First-principles data

With DFT-r2SCAN, we obtain for HfSc3Ta4Ga4 [I4mm] ([100] axis strained uniaxially by -4.5%) a density of states within about 0.4 eV of the Fermi energy of 0.673 states/eV per atom and a uniaxial stress σ (positive in tension) of -13.12 GPa.

With DFT-PBEsol, we obtain for Y3Ag2In [P4/mmm] a ρ0λ within the basal plane of 18.04 10⁻¹⁶ Ω m², a ρ0 × λ (∥ c) of 18.79 10⁻¹⁶ Ω m², a ν (Hill average) of 0.316, a polycrystalline longitudinal elastic wave velocity vl of 4.014 km/s, an isotropic aggregate VS of 2.080 km/s and a θD from the mean sound velocity of 240.9 K.

With mBEEF, we obtain for LuAuO2 [P63/mmc] a mean atomic volume of 15.8 A^3/atom.

Calculations on V2Ta [P-3m1] with PET-MAD-S 1.6 (machine-learned potential) yield an E_f of 0.03 eV/atom.